Computed values

compound, space group, case, theory, electron work function [eV]
C2As2Te, "P-3m1, no. 164", "nanosheet, layer count 1", LDA, 4.7